Computed values

According to PET-OMat-S (machine-learned potential), LaPdCu2 (R3m) has a formation energy per atom of -0.38 eV/atom.
At the DFT (LDA) level, SrPbSSe (R3m) shows a formation energy per atom of -1.37 eV/atom.
According to hybrid DFT (HSE06), Rh4IrPtCu6 (Cm) has a formation energy per atom of 0.07 eV/atom.
At the DFT (r2SCAN) level, KHgBiBr3Cl3 (P1) shows a formation energy per atom of -1.21 eV/atom.
At the DFT (PBEsol) level, BaAl2Te4 (Cccm) shows a formation energy per atom of -0.87 eV/atom.
At the SOGGA level, Hg5SSeTe3 (R3m) shows a formation energy per atom of -0.11 eV/atom.
According to PET-OMat-S (machine-learned potential), ErZrTi2P2 (I4mm) has a formation energy per atom of -1.12 eV/atom.
According to DFT (LDA), SnMoTe4 (Pmmn) (remark: doubtful: it includes the strain energy of another functional's geometry) has a formation energy per atom of -0.02 eV/atom.
At the DFT (PBEsol) level, SiGe9 (I-4m2) shows a formation energy per atom of 0.01 eV/atom.
According to r2SCAN+SOC, Sn6Se5Te (C2/m) (remark: doubtful: it includes the strain energy of another functional's geometry) has a formation energy per atom of -0.37 eV/atom.
At the OFR2 level, Ti2W2GeSi (P4mm) (remark: doubtful: it includes the strain energy of another functional's geometry) shows a formation energy per atom of -0.35 eV/atom.
At the DFT (r2SCAN) level, HfAuIn (P4/nmm) shows a formation energy per atom of -0.37 eV/atom.
According to vdW-DF2, Ti4N3 (Cmmm) has a formation energy per atom of -1.74 eV/atom.
At the r2SCAN+SOC level, VMoP2 (Pmc2_1) shows a formation energy per atom of -0.76 eV/atom.
At the OFR2 level, ScTiAuGa (P4mm) shows a formation energy per atom of -0.54 eV/atom.
According to DFT (PBEsol), RbAgI2O6 (Pm) has a formation energy per atom of -0.65 eV/atom.
At the DFT (LDA) level, Ga3P2As (Pmn2_1) (remark: doubtful: it includes the strain energy of another functional's geometry) shows a formation energy per atom of -0.36 eV/atom.
At the AM05 level, Ti2WSi2 (P4/mbm) shows a formation energy per atom of -0.77 eV/atom.
At the vdW-DF2 level, RbSbO2 (C2/c) shows a formation energy per atom of -1.74 eV/atom.
According to rVV10, HfNbPtS6 (P3m1) has a formation energy per atom of -1.08 eV/atom.
According to SevenNet-l3i5 (machine-learned potential), Nb2MoPt (Fm-3m) has a formation energy per atom of -0.33 eV/atom.
At the BLYP level, KNaZn2P2 (P-3m1) (remark: doubtful: it includes the strain energy of another functional's geometry) shows a formation energy per atom of -0.54 eV/atom.
According to PET-OMat-S (machine-learned potential), In2AlBAs4 (Amm2) has a formation energy per atom of -0.05 eV/atom.
At the optPBE-vdW level, Nb4Ru (I4/m) shows a formation energy per atom of -0.18 eV/atom.
At the r2SCAN+D3(BJ)-ATM level, In5P3Sb2 (Imm2) (remark: doubtful: it includes the strain energy of another functional's geometry) shows a formation energy per atom of -0.27 eV/atom.
At the DFT (PBEsol) level, NiAg7 (Fm-3m) shows a formation energy per atom of 0.10 eV/atom.
At the DFT (PBEsol) level, Rh2Sn3Si (Fmm2) shows a formation energy per atom of -0.39 eV/atom.
At the DFT (r2SCAN) level, CuGaC4N4 (P-43m) shows a formation energy per atom of 0.27 eV/atom.
According to r2SCAN+D3(BJ)-ATM, Li2ZrCl6 (lithium hexachlorozirconate) (R-3) has a formation energy per atom of -2.16 eV/atom.
According to MACE-MPA-0 (machine-learned potential), MgPt6Al (P4/mmm) has a formation energy per atom of -0.64 eV/atom.
According to hybrid DFT (HSE06), KRb3Sr4As4 (I4mm) has a formation energy per atom of -0.88 eV/atom.
At the PET-OMAD-S (machine-learned potential) level, LuTi2Al2Ga2 (Imm2) shows a formation energy per atom of -0.48 eV/atom.